ZrPt (Cmcm): theory against experiment

Formation energy: calculated: MS2 -1.117 eV/atom; r2SCAN -1.207 eV/atom; vdW-DF2 -1.151 eV/atom; LAK -1.196 eV/atom; BEEF-vdW, with its ensemble's spread -1.054 eV/atom; BEEF-vdW -1.054 eV/atom; OFR2 -1.185 eV/atom; B3LYP -1.334 eV/atom; optB88-vdW -1.163 eV/atom; LDA -1.109 eV/atom; PBE -1.103 eV/atom; rev-vdW-DF2 -1.126 eV/atom; PBEsol -1.097 eV/atom; HSE06 -1.268 eV/atom | expt.: -190 kJ/mol, or -0.99 eV/atom (formation enthalpy)
Band gap: calculated: HSE12s 0.00 eV; PBEsol 0.00 eV; optB86b-vdW 0.00 eV; r2SCAN 0.00 eV; PW91 0.00 eV; HSE06 0.00 eV; PBE 0.00 eV; r2SCAN+rVV10 0.00 eV; SG4 0.00 eV; LDA 0.00 eV | expt.: 0 eV (a metal, no gap)